reaction Ti(cyclo[CCHCHCHCH])(CH3)2(Cp)* → Ti(CH3)2(Cp)* + cyclo[CCHCHCHCH]* on Si-terminated C49-TiSi2(021) (axes a < c < b) by r2SCAN+rVV10//rev-vdW-DF2 (remark: the same calculation in rev-vdW-DF2 missed its lab check; DFT didn't follow the whole path) => activation energy from the adsorbed reactant 1.18 eV
decomposition of N₂H₄* to NH₂NH* + H* over Ir(111) in the presence of coadsorbed cyclopentadienyl (Cp) at 1.9 nm⁻², 1.61 nm² surface supercell by RPBE//rev-vdW-DF2 (remark: the layer has a lower arrangement that the search missed) => activation energy from the adsorbed reactant 1.05 eV, reverse activation energy relative to the separately adsorbed products 0.93 eV
C₂H₂* → CHC* + H* on Si-terminated HfSi(210) (b < c < a) by rev-vdW-DF2 (remark: this method missed its lab check; the barrier may be too low, as DFT didn't follow the whole path) => activation energy from the adsorbed reactant 1.28 eV, energy of the activated complex relative to the reactant in the gas phase -1.13 eV
MoO₂Cl₂* dissociation to MoOCl₂* + O* on the (110) face of Si-terminated Mo₃Si carrying 3.7 N(CH₃)₂ per nm², 1.35 nm² surface supercell by r2SCAN+rVV10//rev-vdW-DF2 (remark: the same calculation in rev-vdW-DF2 missed its lab check on clean surfaces' barriers; the layer rearranges into a higher form than its reference, and a lower one may exist; the search may have missed a lower arrangement of the layer) => activation energy from the adsorbed reactant 0.66 eV, energy of the activated complex relative to the reactant in the gas phase -2.40 eV, transition-state energy relative to that on the clean surface, both referenced to the gas phase 0.07 eV